Q: What does PBEsol give for Cr substituting for Si in Ni2SiO4 in Fd-3m (1 in 4) (remark: doubtful)?
A: The cell spin magnetic moment is 14 Bohr magnetons and the largest local spin magnetic moment μ_spin is 1.535 Bohr magnetons.

Task: estimate the PBEsol result for the As_O defect (4-fold site) in perovskite LaYO₃ (1 out of 24).
Answer: cell spin magnetic moment 1 Bohr magnetons and largest local spin magnetic moment μ_spin 0.432 Bohr magnetons

Task: estimate the SOGGA result for the neutral V_Ti defect (site 2 of 3) in Rb₂Ti₆O₁₃ in C2/m (42-site supercell).
Answer: cell spin magnetic moment 4.001 Bohr magnetons and largest local spin magnetic moment μ_spin 1.161 Bohr magnetons

Q: What does r2SCAN+rVV10 give for the Cl_I defect in SrFeO₆I in P312 (1 out of 6) (remark: not the ground state)?
A: The cell spin magnetic moment is 30 Bohr magnetons and the largest local spin magnetic moment μ_spin is 4.045 Bohr magnetons.